crystal  case  method  remark  specific resistance added to the clean boundary's [fΩ m²]  specific resistance [fΩ m²]  mean electron reflection probability [%]  Landauer conductance per area [×10¹⁵ S/m²]
S at the Σ17 (530)[001] symmetric tilt grain boundary in bcc Mo  interstitial, 3.46 solute atoms per nm²  PBEsol + Landauer transport  the same calculation in r2SCAN missed its lab check on pure metals' clean boundaries; the solute changed the boundary's structure; may not be converged  0.128  0.939  53.7  0.5721